Computed values

Sr3MoN4 (C2/c)
functional: DFT (r2SCAN)
average net Bader charge per Sr atom: 1.50 e
average net Bader charge per Mo atom: 2.06 e
average net Bader charge per N atom: -1.64 e